Simulation summary

Calculations on La_Hf in dihafnium sulfide (P63/mmc) (1 in 16) with DFT (LDA) yield a density of states N(E) averaged over approximately E_F ± 0.4 eV of 0.486 states/eV per atom. Calculations on Al2ZnLa4(10-11) (R-3m) (13.4 Å film) with DFT (r2SCAN) yield a computed energy band gap of 0.00 eV. With hybrid DFT (HSE06), we obtain for CrB-type manganese monoboride(001) (17.6 Å film) a density of states N(E) averaged over approximately E_F ± 0.2 eV of 0.227 states/eV per atom, a spin polarization ratio near the Fermi energy of -6.39 % and a highest spin magnetic moment among all atomic sites of 3.494 μB. Calculations on AgTl2CrCl6 (C2/m) with DFT-PBEsol yield a highest spin magnetic moment among all atomic sites of 2.742 μB. With r2SCAN0, we obtain for AlGaB2P4 (Cm) a computed largest energy gap near the Fermi level of 2.156 eV and a computed ε(lowest unoccupied) − ε(highest occupied) of 2.156 eV. Calculations on Bi_Sn (site 2 of 3) in Sn2Si3 (I-4m2) (1 in 12) with r2SCAN+SOC yield a computed ε(lowest unoccupied) − ε(highest occupied) of 0.000 eV. Calculations on a two-dimensional structure of TiZr3S8 (R-3m) (1 layer) with r2SCAN+D3(BJ) yield a cleavage energy E_cl of 0.32 J/m^2. Calculations on neutral V_Pt in PtBaN (P42/mmc) (24-atom cell, from the pure elements) with MACE-MPA-0 (machine-learned potential) yield a formation enthalpy of 1.61 eV. Calculations on a neutral S vacancy (site 1 of 2) in Hf4S2Se5Te (P3m1) (48-atom cell, from the pure elements) with r2SCAN+D3(BJ) yield a formation enthalpy of 4.94 eV. Calculations on the (100) surface of BaCuGe3 (I4mm) (4.5 Å film) with DFT (r2SCAN) yield a mean distance to the closest neighbouring atom of 2.664 Å, a slab thickness d between the centres of the outermost atoms of 2.824 Å and a closest atom–atom distance of 2.429 Å. Calculations on As substituting for V in V3Co (Pm-3n) (1 in 24) with r2SCAN+rVV10+SOC (remark: doubtful: it includes the strain energy of another functional's geometry) yield a ΔE_sub of -0.25 eV. Calculations on the (10-10) surface of Zr6VGa2 (P-62m) (6.5 Å film) with DFT-PBEsol yield a density of states N(E) averaged over approximately E_F ± 0.2 eV of 1.543 states/eV per atom. With DFT-PBEsol, we obtain for a neutral N vacancy (site 2 of 3) in In6N5As (Cm) (36-atom cell) a computed ε(lowest unoccupied) − ε(highest occupied) of 0.000 eV. With HSEsol, we obtain for Ga3In2P3S3 (Pm) a computed largest energy gap near the Fermi level of 2.075 eV and a computed ε(lowest unoccupied) − ε(highest occupied) of 2.075 eV. Calculations on Na_Ti in titanium nitride (1 in 27) with DFT-PBEsol yield a density of states N(E) averaged over approximately E_F ± 0.4 eV of 0.375 states/eV per atom. With hybrid DFT (HSE06), we obtain for CmPd3(111) (Pm-3m) (7.1 Å film) (remark: not the ground state) a work function Φ of 3.91 eV.